According to r²SCAN, Li4SrN2 [P4_2/mnm, No. 136] has a ΔEf of -0.41 eV per atom.
According to r2SCAN+U, AgCoF5 [C2/c] has a ΔEf of -1.74 eV per atom.
According to r²SCAN, MoAs2P2 [C2/c, No. 15] has a ΔEf of -0.21 eV per atom.
According to r²SCAN, LiIrGe [Pnma] (no spin) has a ΔEf of -0.48 eV per atom.
According to r²SCAN, TlMnTe2 [P6_3/mmc, No. 194] has a ΔEf of -0.43 eV per atom.
According to HSE06+D3, Lu2Sc5Cr3N10 [C2, No. 5] has a ΔEf of -1.75 eV per atom.
At the r²SCAN level, NaBa2NbO4(O2) [Imm2] shows a ΔEf of -2.58 eV per atom.
According to r2SCAN+rVV10, elpasolite Cs2NaInCl6 has a ΔEf of -2.05 eV per atom.
At the r2SCAN+D4 level, Ti4Nb2C3I6 [C2/m, No. 12] shows a ΔEf of -0.73 eV per atom.
According to r²SCAN, AcPtGe [P-6m2, No. 187] has a ΔEf of -1.14 eV per atom.
According to r2SCAN+U, AgCrF5 [Pmmm, No. 47] has a ΔEf of -2.28 eV per atom.
According to r2SCAN+rVV10, LiV2F7 [C2/c, No. 15] has a ΔEf of -3.26 eV per atom.
According to PBE, Sr2Yb7As6 [R-3, No. 148] has a ΔEf of -1.08 eV per atom.
At the r2SCAN+U level, CsCr2F6 [F222, No. 22] shows a ΔEf of -2.93 eV per atom.
According to PBE, CaFeOS [P63mc] has a ΔEf of -1.63 eV per atom.
At the HSE06 level, BaS2O7 [P-1] shows a ΔEf of -1.88 eV per atom.